formula  space group  case  theory  remark  result
BiCoLa3  I4/mcm  (100) surface, slab thickness = 11.2 Å  WC  doubtful: it includes the strain energy of another functional's geometry  γ_surf 1.01 J/m2
Au3Cu2Zn3  P-62m  (10-10) surface, 12.1 Å film  DFT (PBEsol)  -  N(E) within ~0.2 eV of E_F 0.318 states/eV per atom
Ga2NiRhLa  P4/nmm  (100) surface, slab thickness = 4.3 Å  DFT (PBEsol)  doubtful  N(E) within ~0.2 eV of E_F 0.535 states/eV per atom
Pb3Hg3SeS5  Cm  -  r2SCAN meta-GGA  -  mean bond length at the S site for 3-fold coordination 2.671 Å
Ca3Lu4O9  R3  -  r2SCAN+D3(BJ)  -  average ε_∞ 3.721; static refractive index n(0) averaged over directions 1.929
RuV2  I4/mmm  neutral Va_Ru defect, 27 atoms per supercell  r2SCAN+D3(BJ)-ATM  -  N(E) within ~0.4 eV of E_F 0.800 states/eV per atom
AlAs  P4_2/mnm  Si_As defect, sublattice concentration 1/16  r2SCAN meta-GGA  -  lattice parameter a 6.877 Å; length of lattice vector c 4.053 Å; average bond length at the dopant site (4 nearest neighbors) 2.436 Å; relative change in volume per atom 0.055 %
SnLa2Se5  Pbam  -  r2SCAN+SOC  -  N(E) within ~0.4 eV of E_F 0.129 states/eV per atom